Pd7P3 (R-3): theory against experiment

Band gap: calculated: DFT-r2SCAN 0.00 eV | experiment: 0 eV (rhombohedral, a metal, no gap)
Superconducting temperature: calculated: PBEsol, by McMillan's formula 0.91 K; DFT-PBEsol 0.75 K; PBEsol, by Allen and Dynes formula 0.93 K | experiment: 1 K (β, rhombohedral); 0.7 K (α, rhombohedral)